r²SCAN predicts that the (0 0 1) face of Ti6C3N2 (C2/m, monoclinic) (terminated by half a layer of N over 3 Ti) has a tensile surface stress averaged over directions of 0.0 N/m.

r2SCAN with HSE06 band edges gives a Ni substitutional on Ti in TiPbO3 (C2/c, monoclinic) (site 4e at 0 0.7 0.25) (remark: further charges may be stable) a transition level above valence band (0/-1) of 1.56 eV, a transition level below conduction band (0/-1) of 2.29 eV, a transition level above valence band (-1/-2) of 1.74 eV, a transition level below conduction band (-1/-2) of 2.12 eV, a transition level above valence band (-2/-4) of 3.49 eV and a transition level below conduction band (-2/-4) of 0.36 eV.